Calculated properties

RbTiSe<sub>2</sub>, (001)-cut slab, thickness t ≈ 8 Å (ordered-cell indices), S substitution at the outermost Se sites | PBEsol | calculated band gap 0.28 eV
orthorhombic TiNiGeSi in Pmn2<sub>1</sub>, #31 | MS1 | calculated band gap 0.00 eV
ZnGeN2 in I-42d, (110) surface, 4.8 Å film | HSEsol | calculated band gap 2.54 eV; vs expt.: bulk ZnGeN2 (orthorhombic, Pna21): band gap 3.3 eV
cubic TiMnRhGe(110) surface in F-43m, #216, 10.5 Å slab | BEEF-vdW | calculated band gap 0.00 eV
rhombohedral RbPt<sub>2</sub>Se<sub>3</sub> in R-3m, #166 | HSE06 | calculated band gap 1.81 eV
HfZrSn<sub>2</sub>S<sub>8</sub>, (100)-cut slab, slab thickness of about 12 Å | HISS | calculated band gap 1.68 eV
orthorhombic CsHO(100) surface in Pnma, #62, 8.8 Å slab | HISS | calculated band gap 4.62 eV
Ru4GeSi3 in P4/mmm, (110) surface, 6.2 Å film | HSE06 | calculated band gap 0.00 eV
orthorhombic Ag<sub>2</sub>CuSn in Pmmn, #59 | r²SCAN+D3(BJ) | calculated band gap 0.00 eV
tetragonal ScPd<sub>7</sub>As<sub>2</sub>(100) surface in I4/mmm, #139, 4.0 Å slab | HSE06 | calculated band gap 0.00 eV
monoclinic Ti<sub>2</sub>Pt<sub>3</sub>S<sub>5</sub>Se<sub>5</sub> in Cm, #8, 2D sheet, number of layers: 1 | r²SCAN+D3(BJ) (remark: doubtful: the cells may differ in a second way, such as a distortion that only some of them made, so their differences needn't come from the stated change) | calculated band gap 0.85 eV
orthorhombic TiAu<sub>2</sub>Zn<sub>2</sub>(110) surface in Cmcm, #63, 8.2 Å slab | HSEsol | calculated band gap 0.00 eV
NaLiSeO4 in I-4, (100) surface, 7.9 Å film | PBEsol | calculated band gap 3.87 eV
cubic K<sub>4</sub>Ba<sub>4</sub>Hg<sub>4</sub>BiSb<sub>3</sub> in P-43m, #215 | HSE06 (remark: doubtful: the k-points may have missed a band edge, or a crossing of bands) | calculated band gap 1.27 eV
trigonal Rh<sub>2</sub>NiZn<sub>3</sub> in P-3m1, #164 | HSE12s | calculated band gap 0.00 eV
monoclinic Ge<sub>6</sub>SiC(010) surface in Cm, #8, 5.6 Å slab | HSE06 | calculated band gap 0.00 eV
rhombohedral Mg<sub>2</sub>Zn<sub>3</sub>S<sub>4</sub>Te(11-20) surface in R3m, #160, 5.9 Å slab | HSE12+SOC | calculated band gap 3.37 eV
rhombohedral TiP<sub>2</sub>S<sub>6</sub> in R3, #146 | rVV10 | calculated band gap 1.22 eV
trigonal TiP<sub>2</sub>O<sub>6</sub>F<sub>2</sub> in P-3m1, #164, 2D sheet, 3 layers thick | LDA | calculated band gap 2.42 eV
trigonal Au<sub>5</sub>CuSn<sub>6</sub>(11-20) surface in P-31m, #162, 11.2 Å slab | optB88-vdW | calculated band gap 0.00 eV
Cd2Zn3Se2Te3 in Cm | N12-SX | calculated band gap 1.75 eV
RbCaSb, (100)-cut slab, thickness ≈ 11 Å, Ba substituted for the outermost Ca | HSEsol | calculated band gap 1.16 eV
hexagonal ZrV<sub>2</sub>(10-10) surface in P6<sub>3</sub>/mmc, #194, 13.4 Å slab | HSE12s | calculated band gap 0.00 eV; vs expt.: bulk ZrV2 (Fd-3m): band gap 0 eV (a metal, no gap)
monoclinic TaV<sub>5</sub>C<sub>4</sub> in C2/m, #12 | HSE06 | calculated band gap 0.00 eV
orthorhombic Hf<sub>2</sub>ZrCN<sub>2</sub> in Immm, #71 | r2SCAN | calculated band gap 0.00 eV
cubic BaPdGe in P2<sub>1</sub>3, #198 | HSE06 | calculated band gap 0.00 eV
tetragonal NiCu<sub>4</sub>(110) surface in I4/m, #87, 7.9 Å slab | r²SCAN+rVV10 | calculated band gap 0.00 eV; vs expt.: bulk Cu0.8Ni0.2 (alloy): band gap 0 eV (metallic, no gap)
rhombohedral ZnSiO<sub>3</sub> in R3c, #161 | HSE06 | calculated band gap 5.85 eV
YRh3P in I4mm, (100) surface, 3.9 Å film | HSE06 | calculated band gap 0.00 eV
cubic RhAsTe(001) surface in P2<sub>1</sub>3, #198, 9.2 Å slab | PBEsol | calculated band gap 0.00 eV
monoclinic LaBrI<sub>2</sub>(001) surface in P2<sub>1</sub>/m, #11, 22.5 Å slab | r2SCAN | calculated band gap 2.79 eV
Y3Au3Ag3In2Ga in Imm2 | rev-vdW-DF2 | calculated band gap 0.00 eV